Task: estimate the LDA result for CoPtSi4 [P4/mmm].
Answer: mean density of states in a window of roughly ±0.2 eV centred on EF 0.203 states/eV per atom

Task: estimate the LC-ωPBE result for Mg3Nb6O11 [P-3m1] (-0.75% biaxial strain parallel to (10-10)).
Answer: calculated direct band gap 6.782 eV